{"formula": "palladium(111)–hafnium oxide (001) (tetragonal zirconia structure) interface", "xc": "r2SCAN+rVV10", "remark": "this method failed a lab check: a work of adhesion's change between two substrates", "work of interfacial separation per unit area [J m⁻²]": 1.14, "work of adhesion (capped at twice the metal surface energy) [J m⁻²]": 1.14, "θ_c [°]": 113}
{"formula": "titanium aluminide (101)–niobium nitride (001) (rock salt type) interface", "xc": "r2SCAN+rVV10", "remark": "this method failed its lab check", "work of interfacial separation per unit area [J m⁻²]": 2.49, "work of adhesion (capped at twice the metal surface energy) [J m⁻²]": 2.49, "θ_c [°]": 77}